First-principles data

DFT (r2SCAN) predicts that PdCu₄Au (P2₁/m) has a R at λ = 450 nm of 58 %, a R at λ = 550 nm of 64 %, a R at λ = 633 nm of 68 % and a R at λ = 650 nm of 69 %.
r²SCAN+rVV10 gives CsSnI₄ (Cmcm) a R at λ = 450 nm of 20 %, a R at λ = 550 nm of 18 %, a R at λ = 633 nm of 15 % and a R at λ = 650 nm of 15 %.
DFT (r2SCAN) gives LaAgAu (Pmma) a R at λ = 450 nm of 49 %, a R at λ = 550 nm of 53 %, a R at λ = 633 nm of 63 % and a R at λ = 650 nm of 66 %.
r²SCAN+rVV10 predicts that RbKHg₂As₂ (P3̄m1) has a R at λ = 450 nm of 38 %, a R at λ = 550 nm of 32 %, a R at λ = 633 nm of 28 % and a R at λ = 650 nm of 28 %.
DFT (r2SCAN) gives TiW₇ (R3̄m) a R at λ = 450 nm of 52 %, a R at λ = 550 nm of 55 %, a R at λ = 633 nm of 59 % and a R at λ = 650 nm of 60 %.
DFT (r2SCAN) gives Sr₂AgAu (Pmc2₁) a R at λ = 450 nm of 51 %, a R at λ = 550 nm of 56 %, a R at λ = 633 nm of 60 % and a R at λ = 650 nm of 61 %.
DFT (r2SCAN) gives YVSn (P4/nmm) a R at λ = 450 nm of 47 %, a R at λ = 550 nm of 40 %, a R at λ = 633 nm of 44 % and a R at λ = 650 nm of 45 %.
DFT (r2SCAN) gives ScCu₂ (I4/mmm) a R at λ = 450 nm of 52 %, a R at λ = 550 nm of 43 %, a R at λ = 633 nm of 44 % and a R at λ = 650 nm of 44 %.
DFT (r2SCAN) gives Y₂Pd₄Ga₃Ge (P4̄m2) a R at λ = 450 nm of 46 %, a R at λ = 550 nm of 59 %, a R at λ = 633 nm of 65 % and a R at λ = 650 nm of 66 %.
DFT (r2SCAN) gives LaRuSn₂ (Cmcm) a R at λ = 450 nm of 47 %, a R at λ = 550 nm of 51 %, a R at λ = 633 nm of 50 % and a R at λ = 650 nm of 50 %.
DFT (r2SCAN) predicts that Ca₂Pd₅In (I4/mmm) has a R at λ = 450 nm of 50 %, a R at λ = 550 nm of 54 %, a R at λ = 633 nm of 58 % and a R at λ = 650 nm of 59 %.
DFT (r2SCAN) predicts that LaRhGa2Al4 (P4/mmm) has a R at λ = 450 nm of 49 %, a R at λ = 550 nm of 51 %, a R at λ = 633 nm of 55 % and a R at λ = 650 nm of 55 %.